Simulation summary

When CsIO$_4$ (I4$_1$/a) is calculated with HSE06, the computed band gap is 4.73 eV.
When VCuZn2Ga2 (C2/m) is calculated with r2SCAN, the magnetic moment is 0.38 μB per atom.
We ran r2SCAN+U+rVV10 on LiV2Cl5 (C2221) and found that its density is 2.91 g/cm³.
When SrCrO$_2$ (strontium chromium oxide) (Amm2) is calculated with r2SCAN+U, the formation energy is -2.51 eV per atom.
When Ti$_2$VIr$_3$Ga$_3$ intermetallic (P6$_3$/mcm) is calculated with PBE, the formation energy is -0.58 eV per atom.
We ran r2SCAN+U on HgNiF$_5$ (mercury nickel fluoride) (C2/c) and found that its volume is 13.2 Å³ per atom.
We ran r2SCAN on Li$_4$Mo$_3$O$_{11}$ (lithium molybdenum oxide) (C2) (spin-paired calculation) and found that its formation energy is -2.22 eV per atom.
We ran PBE on Pr$_2$SiB$_5$ (Cmmm) and found that its shear modulus is 117 GPa and its Young's modulus is 274 GPa.